* amorphous SiO2 with 4.1 OH per 100 Å² of surface, (2,4-dimethylpentadienyl)(ethylcyclopentadienyl)ruthenium adsorbed on a full inhibitor layer of butylphosphonic acid (bound by BuPO3H2 + OH* → PC4H10O3* + H2O; 3.4 per nm²), 1.45 nm² cell: rev-vdW-DF2//r2SCAN+rVV10 (remark: not checked against measurements; one patch of a glass that a learned potential made; the slab has a lower form) molecular adsorption energy (negative if bound) -0.83 eV